Simulation summary

compound  space group  case  functional  remark  result
Pb3Sn2Se4Te  Cm  Pb_Sn^0 (next to 6 Se), 30-site supercell, all Δμ = 0 relative to the elemental phases  HSE06  doubtful: it includes the strain energy of another functional's geometry  energy of formation -0.5 eV
Na2HgSnSe4  I-4  -  HSE06  -  a 6.670 Å; cell length c 11.21 Å; crystallographic density Dx 4.535 g/cm³; mean nearest-neighbour distance 2.643 Å; minimum distance between any two atoms 2.534 Å
Ca2LaNi  P4mm  -  PBEsol  without LO-TO splitting  top zone-centre optical mode 173 cm⁻¹
Ni4GeSi3  Pmn21  -  HSE06  -  density of states within about 0.4 eV of the Fermi energy 0.209 states/eV per atom
SrHOBr  C2/m  -  PBEsol  -  calculated energy gap 4.3 eV
La2Ru2Ga2C (100)  C2/m  12.9 Å thick  r2SCAN+SOC  doubtful: it includes the strain energy of another functional's geometry  surface formation energy 1.7 J/m^2
SrCaZr2O6  Pmn2_1  -  HSE06  -  calculated energy gap 5.5 eV
ScIrRh6  Fm-3m  Zr_Sc, substituted fraction x = 1/4  SevenNet-0 (machine-learned potential)  -  substitution energy -0.5 eV
MnRuCoGa  F-43m  -  r²SCAN  -  density of states within about 0.4 eV of the Fermi energy 0.822 states/eV per atom; spin polarization ratio near the Fermi energy 57.42 %; largest local spin magnetic moment μ_spin 3.039 μ_B
Sc3Cu2Al  P4/mmm  -  r²SCAN  -  heat of formation -0.4 eV per atom
Sr3Hg2SnGe  C2/c  -  r²SCAN  doubtful: it includes the strain energy of another functional's geometry  heat of formation -0.6 eV per atom
SrPb2Te2Se  Immm  -  PET-MAD-S 1.6 (machine-learned potential)  -  cell volume per atom 34 Å3/atom
GdH3  P-3c1  neutral Li interstitial, 24-atom cell, Gd-rich  PBEsol  -  energy of formation 0.3 eV
α-Zn3V2O8  -  Hg_Zn (site 2 of 2), substituted fraction x = 1/6  HSE06  -  a 6.278 Å; b 11.78 Å; cell length c 8.252 Å; average of the 6 shortest interatomic distances from the doping site 2.315 Å; ΔV/V (per-atom volumes) 4.887 %
RhPtNi2Ge2  P4mm  -  HSE06  -  density of states within about 0.4 eV of the Fermi energy 0.309 states/eV per atom
NaSO4 (001)  P-1  11.5 Å thick  r2SCAN+D3(BJ)  -  surface formation energy 0.4 J/m^2
Pt4Cu5  I4/mmm  (100) surface, 15.8 Å film  PET-OMat-S (machine-learned potential)  -  surface formation energy 1.8 J/m^2
CsRbCa2Bi2  P4mm  Va_Rb^0, supercell size: 24 atoms  r²SCAN  -  total magnetization of the cell 1 μ_B; largest local spin magnetic moment μ_spin 0.321 μ_B
GaMoO4F (100)  P4/nmm  13.6 Å thick  HSE06  -  surface formation energy 0.4 J/m^2
Sc2IrCu  Fm-3m  -  vdW-DF3-opt2  -  density of states within about 0.4 eV of the Fermi energy 0.613 states/eV per atom
BeCd3Zn2Te6  P1  Mn_Zn (site 1 of 2), substituted fraction x = 1/4  HSE06  -  calculated largest energy gap near the Fermi level 1.940 eV; calculated E_LUMO − E_HOMO 1.940 eV; total magnetization of the cell 5 μ_B; largest local spin magnetic moment μ_spin 4.616 μ_B
Rb2IrO2F4  C2/m  (110) surface, 10.3 Å film  HSE06  -  electron affinity (EA) 3.6 eV
Ga2Al6As5Sb3  Cm  Va_Sb^0 (site 2 of 3), 48-site supercell, all Δμ = 0 relative to the elemental phases  PBEsol  doubtful: it relaxed to a cell whose proportions differ from the given one's by over 8%  energy of formation 2.4 eV
BaSc4Al5 (101)  P4/mmm  13.6 Å thick  BEEF-vdW  -  work function Φ 3.4 eV